First-principles data

Compound  Case  Theory  Remark  Electronic energy change of the reaction, ΔE [eV]  Free energy of reaction, ΔGr, at 200 °C and a partial pressure of 1 bar for each gas [eV]  Free energy of reaction, ΔGr, at 300 °C and a partial pressure of 1 bar for each gas [eV]  Free energy of reaction, ΔGr, at 400 °C and a partial pressure of 1 bar for each gas [eV]
reaction MoCl4(g) + 2 chd(g) → Mo(s) + 2 C6H6(g) + 4 HCl(g)  chd: 1,3-cyclohexadiene  RPBE//rev-vdW-DF2  this method missed its lab check, putting depositions too far uphill  0.17  -1.88  -2.22  -2.58
reaction Ru(C6H6)(chd)(g) → Ru(s) + 2 C6H6(g) + H2(g)  chd: 1,3-cyclohexadiene  RPBE//rev-vdW-DF2  this method missed its lab check, putting depositions too far uphill  -1.33  -2.86  -3.13  -3.41